stannite Cu2ZnGeTe4, Ca-for-Cu substitution (Ca_Cu), substituted fraction x = 1/10 / r2SCAN meta-GGA / lattice constant a 6.080 Å / lattice constant c 12.19 Å / mean distance from the doped site to its 4 nearest neighbours 2.983 Å / change in volume per atom 3.361 %